Compound; Space group; System; Functional; Remark; Result
CuHg2InSe4; Cm; -; hybrid DFT (HSE06); -; "calculated widest gap near the Fermi level 0.230 eV; calculated gap between filled and empty levels 0.230 eV"
ordered Sc0.4In0.4Ga0.2N; R-3m, rhombohedral; neutral V_N (next to 6 In), 30-atom simulation cell, with respect to the elemental phases; vdW-DF3-opt1; doubtful: it includes the strain energy of another functional's geometry; defect formation energy 2.01 eV